Calculations on the elementary step BH2OC(CF3)(CHC(CF3)(O))* → BH2* + hfac* over Rh(111) (hfac: hexafluoroacetylacetonate) with rev-vdW-DF2 (remark: this method missed its lab check; the barrier may be far too high, as the path may not begin at the reactant's lowest pose) yield an energy of the transition state relative to the gas-phase reactant of -1.68 eV.
With r2SCAN+rVV10//rev-vdW-DF2, we obtain for N2H4* → NH2NH* + H* on Mo(110) precovered with 3.6 Br/nm² (1.12 nm² cell) (remark: the same calculation in rev-vdW-DF2 missed its lab check on clean surfaces' barriers; any barrier to entering the layer is left out) an energy of the transition state relative to the gas-phase reactant of -1.21 eV.
With r2SCAN+rVV10//rev-vdW-DF2, we obtain for the reaction O2* → 2 O* on Ru(0001) precovered with 11.8 O per nm² (1.02 nm² cell) (remark: the same calculation in rev-vdW-DF2 missed its lab check on clean surfaces' barriers; any barrier to entering the layer is left out) an energy of the transition state relative to the gas-phase reactant of -0.84 eV.